Simulation summary

ScTaB2 (Pmn2_1, no. 31), +1.5% biaxial strain in the (010) plane by PET-OMat-S (machine-learned potential) → volume 12.4 Å³ per atom
ordered Ga0.5Al0.5As (Pmc2_1, no. 26) by PET-MAD-S 1.6 (machine-learned potential) → volume 22.9 Å³ per atom